Computed values

LaYO3 in C2/m, ε_biax = -1% in the (001) plane by DFT (PBEsol) -> directional harmonic mean hole mass ⟨1/mh*⟩⁻¹ 1.882 mₑ, strain energy per atom 2.687 meV per atom, average in-plane stress (tensile positive) -2.737 GPa
KCo2Se2 in I4/mmm, under an applied pressure of 1.5 GPa by DFT (PBE) -> net spin moment 0.40 μB per atom
InCr3O4Cl4, sheet, +0.75% biaxial strain in its plane by DFT (PBE) -> calculated energy gap 1.19 eV
8H-ZnS, uniaxial strain ∥ [0001]: +1.5% by HSE06@PBE -> calculated energy gap 3.08 eV [lab value: unstrained ZnS (8H, P63mc): band gap 3.83 eV]
TaAs2 in P6222 by DFT (PBE) -> wavenumber of the lowest-lying optical phonon at the Brillouin zone centre (negative if imaginary) 59.93 1/cm
rhombohedral KNbO3 in R3m, at 4 GPa by DFT (PBEsol) -> wavenumber of the lowest-lying optical phonon at the Brillouin zone centre (negative if imaginary) 164.3 1/cm, average high-frequency dielectric constant 5.760, directionally averaged long-wavelength refractive index 2.400 [lab value: KNbO3 (Amm2) at ambient pressure: electronic permittivity 4.5 (single crystal, at 1060 nm, square of refractive index at 1.06 um), refractive index 2.3]
GdPt3In5Ga in Pmmn by PBE+U -> a-axis length 4.522 angstrom, b-axis length 7.928 angstrom, c-axis lattice parameter 12.11 angstrom
delta2-MoN by DFT (PBE) (remark: doubtful: the k-mesh, or the interpolation on it, may be too coarse) -> average DOS within approximately ±0.2 eV of the Fermi level 0.469 states/eV per atom
NaFeSe2 in C2221 by DFT (PBEsol) -> formation enthalpy -0.49 eV/atom
LaLuGeI2, 2D sheet by HSE03 (remark: doubtful) -> IP 4.69 eV
Pt2GeSi in Pmma by optB88-vdW -> formation enthalpy -0.36 eV/atom
ScTaO4 in P-4m2 by DFT (PBEsol) -> calculated energy gap 2.49 eV